Simulation summary

Q: What does r²SCAN give for Ba2ScAlO5 [Cm]?
A: The largest electrons' part of the Pockels coefficient is 0.66 pm/V.

Q: What does r²SCAN give for alpha-FASnI3 [#38]?
A: The largest electrons' part of the Pockels coefficient is 7.73 pm/V.

Q: What does r²SCAN give for Y2Zr8O19 [#115]?
A: The largest electrons' part of the Pockels coefficient is 0.21 pm/V.

Task: estimate the r²SCAN and r²SCAN+rVV10 result for C12H8CdN2O4S [#113].
Answer: largest electrons' part of the Pockels coefficient 0.03 pm/V

Q: What does r²SCAN give for KNbO3 [Amm2]?
A: The largest electrons' part of the Pockels coefficient is 3.80 pm/V.

Q: What does r²SCAN give for SnTeO4 [#30]?
A: The largest electrons' part of the Pockels coefficient is 1.07 pm/V.

Q: What does r²SCAN give for TlCu2TaS4 [#40]?
A: The largest electrons' part of the Pockels coefficient is 2.86 pm/V.

Q: What does r²SCAN give for BaSr3Ti4O12 [I4mm]?
A: The largest electrons' part of the Pockels coefficient is 1.90 pm/V.

Task: estimate the r²SCAN result for MgNbVO6 [P42nm].
Answer: largest electrons' part of the Pockels coefficient 1.96 pm/V

Task: estimate the r²SCAN result for CaYGa3O7 [#35].
Answer: largest electrons' part of the Pockels coefficient 0.18 pm/V

Task: estimate the r²SCAN result for Ge3(PO4)F3 [#146].
Answer: largest electrons' part of the Pockels coefficient 0.32 pm/V